Computed values

compound & symmetry & case & functional & remark & result \\
\hline
Hf2Au3In3 & P-4m2 & - & r2SCAN & - & computed band gap 0.00 eV \\
Y3SeS2 & Immm & - & PBE & doubtful: it includes the strain energy of another functional's geometry & energy of mixing from YS and YSe in the Fm-3m structure 7.692 meV/atom \\
TaNbW2 & P2/m & - & PBE & - & energy of formation -0.06 eV/atom \\
PbSi$_{5}$ & P3m1, No. 156 & substitutional gallium impurity at the lead site, 1/4 substitution & SCAN & - & density of states within about 0.4 eV of the Fermi level 0.087 states/eV per atom \\